{"compound": "Zr5Ru3", "space_group": "P4/mmm", "system": "on the lattice of Ti5Ru3", "method": "DFT-LDA", "electronic DOS in a window of about ±0.2 eV centered on the Fermi energy [states/eV per atom]": 0.521}
{"compound": "Sc3Hf2ZrRu6", "space_group": "Immm", "method": "r2SCAN meta-GGA", "ρ_calc [g cm⁻³]": 9.928, "avg. NN distance rNN [Å]": 2.773, "a [Å]": 4.546, "lattice constant b [Å]": 6.420, "c-axis lattice parameter [Å]": 13.63, "average distance from Zr to its 8 nearest neighbors [Å]": 2.786}
{"compound": "PbB2GeO6", "space_group": "R-3", "method": "B3LYP", "lowest optical phonon frequency at Γ (imaginary shown as negative) [1/cm]": 83.73}
{"compound": "TaCu2", "space_group": "I4/mmm", "method": "r2SCAN meta-GGA", "ρ_calc [g cm⁻³]": 12.46, "avg. NN distance rNN [Å]": 2.568, "a [Å]": 2.773, "c-axis lattice parameter [Å]": 10.68, "avg. NN distance at the Ta site (12 neighbors) [Å]": 2.747}